HSE06 run on AuO2Sc2 (space group I4/mmm, no. 139) finished: calculated energy gap = 0.00 eV
PBEsol run on Hg4SSeTe2 (space group R3m, no. 160) finished: ΔH_f = -0.15 eV per atom
r2SCAN run on A15 Mo3Sn (space group Pm-3n), +1.6% biaxial strain in the (110) plane (remark: without LO-TO splitting) finished: highest phonon wavenumber at q = 0 (without LO–TO splitting) = 238 cm-1
LDA run on stannite Cu2HgSiTe4 (space group I-42m, no. 121) finished: ΔH_f = -0.07 eV per atom